Hafnium impurity atoms dissolved in zirconium diboride (P6/mmm) (chemical potentials bounded by the elemental phases or spontaneous vacancy formation, competing compounds not considered) was studied in optB86b-vdW on r2SCAN geometries (remark: the same calculation in r2SCAN missed its lab check; may not be converged with the cell's size; this route is in doubt), where its equilibrium activation energy for diffusion by the Zr vacancy mechanism, relative to its most stable site (Zr-rich limit) equals 11.51 eV and its activation energy for Zr-vacancy-mediated diffusion at equilibrium under B-rich conditions, referenced to the most stable site equals 8.35 eV.
Within binary-encounter-Bethe (BEB) theory on G0W0 levels//ωB97X-D3(BJ), gaseous Rh(CO)(NH3) (name: ammine(carbonyl)rhodium) (remark: not checked against measurements) is found to have a total ionisation cross section σ_ion for 8 eV electrons of 0.268 Å², a total ionisation cross section σ_ion for 10 eV electrons of 1.38 Å², a total ionisation cross section σ_ion for 12 eV electrons of 2.59 Å², a total ionisation cross section σ_ion for 15 eV electrons of 4.23 Å², a total ionisation cross section σ_ion for 20 eV electrons of 6.97 Å² and a total ionisation cross section σ_ion for 30 eV electrons of 10.8 Å².
The H–vacancy complex (H_i–Vac_S) in zinc-blende ZnS (charge +1, atom: Zn with 3 S at 2.25 Å, 2.9 Å from the defect) was studied in PBEsol ΔSCF on r2SCAN geometries (remark: such values missed their lab check, which had only other elements), where its change in zinc 2p binding energy from its perfect-crystal value equals 0.96 eV.
Ag substituting for Mg (Ag_Mg) in normal spinel magnesium aluminate was studied in r2SCAN (remark: this charge state isn't settled), where its Bader charge on Ag for defect charge state q = +1 equals 1.12 e.
Within r2SCAN, Bi substituting for Mo in amorphous MoN (arithmetic mean over sites) (remark: not checked against measurements; a learned potential made the glass) is found to have a substitution energy with bulk Bi and bulk Mo as reference states of 4.35 eV.
The open step along [11-2] on the (111) surface of CoSi2 (fluorite structure, unreconstructed, terrace ending in a whole Si-Co-Si layer, one layer high, from the vicinal (597) surface with terraces 13.2 Å wide, lowest-energy edge termination in PBEsol at midway chemical potentials, whose least coordinated atom is Si with 5 neighbours, with 1 more Si atom per period than the crystal and its terraces would have) was studied in r2SCAN+rVV10 on rescaled PBEsol geometries (remark: this method missed its lab check), where its step-edge formation energy per repeat (Δμ at the centre of the window between the elemental limits) equals 1366 meV, its step energy per unit length at chemical potentials midway between the pure-element limits equals 210.1 meV/Å, its step formation energy per period in the Co-rich limit (μ_Co of pure Co) equals 1690 meV and its step formation energy per period in the Si-rich limit (μ_Si of pure Si) equals 1042 meV.
gaseous Ga(OMe)3 (name: trimethoxogallium) was studied in binary-encounter-Bethe (BEB) theory on Hartree-Fock orbitals with an ωB97M-V threshold (remark: this method missed its lab check), where its maximum total ionisation cross section by electron impact equals 15.5 Å².
the loss of one H atom from adsorbed N2H4 to the Mo(110) surface, leaving NH2NH* and H*, at a N(CH3)2 precoverage of 4.5 per nm² (periodic surface cell of 1.12 square nanometres) was studied in rev-vdW-DF2 (remark: the layer rearranges into a higher form than its reference, and a lower one may exist), where its N-H separation at the saddle point for the dissociating bond equals 1.38 Å, its ν‡ (magnitude of the imaginary frequency, fixed slab) equals 1301 1/cm, its Q_ads^TS (Bader, net) equals -0.43 e and its ZPE difference between transition state and initial state equals -0.19 eV.